With DFT-PBE, we obtain for Ba2 Bi1 O6 Ta1 (#25) (+1% strain applied along the [001] axis) a longest center-to-vertex distance in the Bi coordination polyhedron of 2.459 Å and an average Poisson strain of -0.339 %.

With DFT-PBE, we obtain for Ga5P2Bi3 (Imm2) (-1.5% biaxial strain in the (100) plane) a longest center-to-vertex distance in the Bi coordination polyhedron of 2.762 Å and an out-of-plane strain ε_⊥ for the (100) orientation of 1.026 %.